## NbZr2 (P6/mmm), on the lattice of HfZr2
hybrid DFT (HSE06) results
softest optical mode frequency at q = 0 (negative if unstable): 30.13 1/cm

## Al$_3$BSb$_4$ (Amm2)
SevenNet-0 (machine-learned potential) results
atomic volume: 26.6 Å³/atom

## cinnabar-type HgO
DFT (LDA) results
remark: without LO-TO splitting
highest Γ-point phonon frequency: 559 1/cm

## LaZnPO (R$\bar{3}$m), -4.5% uniaxial strain along [11-20], other dimensions held
AM05 results
computed E$_g$: 1.09 eV
experimental value: unstrained LaZnPO (phase not stated): optical gap 1.7 eV (direct allowed; weak absorption tail below 3 eV, assigned with bulk data and calculations, optical absorption)

## Rb3ClBr2 (P-3m1)
hybrid DFT (HSE06) results
E$_f$: -1.97 eV per atom

## Ti5Ni3 (P4/mmm)
hybrid DFT (HSE06) results
DOS within ~0.2 eV of E$_F$: 0.572 states/eV per atom

## YSc$_2$InN$_4$ (Cmmm), +0.5% biaxial strain in the (001) plane
PET-OMAD-S (machine-learned potential) results
atomic volume: 12.4 Å³/atom

## AsF4 (P1), at 3 GPa
evGW0@r²SCAN results
computed smallest valence-to-conduction band gap at the same k-point: 9.026 eV

## KLaSe$_2$ (R$\bar{3}$m)
PBE0@PBE results
computed E$_g$: 3.75 eV

## V$_2$C (R$\bar{3}$m)
r²SCAN+rVV10 results
computed E$_g$: 0.00 eV
experimental value: VC0.5 (alloy, orthorhombic, Pbcn): band gap 0 eV (a metal, no gap)

## InAl2N3 (P3m1), +3% uniaxial strain along [0001]
GLLB-SC results
computed E$_g$: 1.95 eV

## Mo3Al2 (P4/mbm)
DFT (r2SCAN) results
volumetric mass density: 7.474 g/cm^3
mean nearest-neighbour distance: 2.530 Å
unit-cell parameter a: 6.740 Å
cell length c: 3.344 Å
first-shell ⟨d⟩ at the Mo site: 2.615 Å

## Rb2K2BeAsP (R3m), -2% uniaxial strain along [11-20]
DFT-PBEsol results
computed smallest valence-to-conduction band gap at the same k-point: 0.980 eV

## Bi2O2S (Pnnm), at 4 GPa
DFT (r2SCAN) results
ω$_{max}$(Γ) of the simulation cell: 552.0 1/cm

## anticotunnite Li$_2$O, +0.8% uniaxial strain along [100]
hybrid DFT (HSE06) results
d$_{max}$ from O to its first coordination shell: 2.078 Å
average lateral strain: -0.184 %

## In3Al4P7 (R3m)
DFT-PBEsol results
softest optical mode frequency at q = 0 (negative if unstable): 36.72 1/cm
direction-averaged optical dielectric constant: 9.297
n$_{avg}$ (long-wavelength limit, mean over directions): 3.049

## Cs$_2$SrF$_4$ (I4/mmm)
PET-MAD-S 1.6 (machine-learned potential) results
E$_f$: -3.47 eV per atom

## Sc2AsSe (Pmmn)
DFT (r2SCAN) results
Θ$_D$ (elastic): 413.9 K

## LaRh$_2$In$_3$ (P6/mmm)
DFT (r2SCAN) results
atomic volume: 21.6 Å³/atom

## Rb$_2$K$_2$Au$_4$SeS$_3$ (Imm2)
DFT-PBEsol results
direction-averaged optical dielectric constant: 4.792
n$_{avg}$ (long-wavelength limit, mean over directions): 2.189

## Ba$_3$Ti$_2$SnO$_9$ (P$\bar{3}$m1)
DFT (r2SCAN) results
E$_f$: -3.09 eV per atom

## SnGe$_2$C (R3m)
LAK results
DOS within ~0.4 eV of E$_F$: 0.036 states/eV per atom

## Ba$_3$STe$_2$ (I4/mmm)
DFT-PBEsol results
volumetric mass density: 4.999 g/cm^3
mean nearest-neighbour distance: 3.290 Å
unit-cell parameter a: 4.798 Å
cell length c: 20.18 Å
average of the 6 shortest interatomic distances from the Ba site: 3.386 Å

## MgLa3N (Pm-3m)
MACE-MPA-0 (machine-learned potential) results
VRH shear modulus G: 24.78 GPa
Young's modulus (Voigt–Reuss–Hill average): 63.44 GPa
C$_{11}$: 74.90 GPa
C$_{12}$: 34.67 GPa
C$_{44}$: 28.49 GPa
polycrystalline Poisson's ratio ν (Hill average): 0.280